HSE06 run on GaLi4F7 [F-43m] finished: calculated minimum vertical gap between the valence and conduction bands = 8.81 eV
HSE06 run on Nb6Ba4O19 [I23] finished: calculated minimum vertical gap between the valence and conduction bands = 2.54 eV, bandgap calculated with spin–orbit coupling (SOC) = 2.52 eV
r2SCAN+rVV10 run on LaMnSbO [P4/nmm] finished: calculated minimum vertical gap between the valence and conduction bands = 1.00 eV
HSE06 run on SnAg2K2Se4 [P2/c] finished: calculated minimum vertical gap between the valence and conduction bands = 1.79 eV, bandgap calculated with spin–orbit coupling (SOC) = 1.74 eV [expt.: SnAg2K2Se4 (monoclinic): band gap = 1.8 eV (single crystal)]
HSE06 run on TiVO3 [R3c] finished: calculated minimum vertical gap between the valence and conduction bands = 1.84 eV, crystallographic density D_x = 4.74 g/cm3, signed distance to the hull of all other phases (positive above) = 21 meV per atom
r2SCAN+rVV10 run on BiLiS2 [I41/amd] finished: calculated minimum vertical gap between the valence and conduction bands = 1.01 eV
HSE06 run on Ta2BaO6 [Pmc21] finished: calculated minimum vertical gap between the valence and conduction bands = 4.85 eV, crystallographic density D_x = 7.83 g/cm3, signed distance to the hull of all other phases (positive above) = 26 meV per atom [expt.: Ta2BaO6 (hexagonal, P6/mmm): density = 7.65 g/cm³ (experimental density); Ta2BaO6 (tetragonal, P4/mbm): band gap = 3.8 eV]
r2SCANh run on spinel ZnY2S4 finished: calculated minimum vertical gap between the valence and conduction bands = 1.69 eV, crystallographic density D_x = 3.74 g/cm3, signed distance to the hull of all other phases (positive above) = 58 meV per atom
HSE06 run on SnIn2Se [I-42d] finished: calculated minimum vertical gap between the valence and conduction bands = 0.12 eV, bandgap calculated with spin–orbit coupling (SOC) = 0.00 eV
HSE06 run on NaScS2 [R-3m] finished: calculated minimum vertical gap between the valence and conduction bands = 3.68 eV
HSE06 run on Bi2SeS5 [Cmcm] finished: calculated minimum vertical gap between the valence and conduction bands = 0.48 eV
HSE06 run on Al4Gd4O11 [Pm] finished: calculated minimum vertical gap between the valence and conduction bands = 2.51 eV
HSE06 run on Sr3GaN3 [P63/m] finished: calculated minimum vertical gap between the valence and conduction bands = 1.53 eV
HSE06 run on HgAg2GeSeS3 [Cm] finished: calculated minimum vertical gap between the valence and conduction bands = 1.10 eV, bandgap calculated with spin–orbit coupling (SOC) = 1.09 eV
r2SCANh run on Ge5Si11 [P1] finished: calculated minimum vertical gap between the valence and conduction bands = 1.48 eV, crystallographic density D_x = 3.36 g/cm3, signed distance to the hull of all other phases (positive above) = 7 meV per atom
HSE06 run on beta-P4S5 finished: calculated minimum vertical gap between the valence and conduction bands = 3.17 eV